Calculated properties

Task: estimate the r²SCAN+rVV10 result for CsRb3Te2 (#115).
Answer: nearest neighbours (Rb–Te) 3.68 Å and nearest neighbours (Cs–Te) 3.75 Å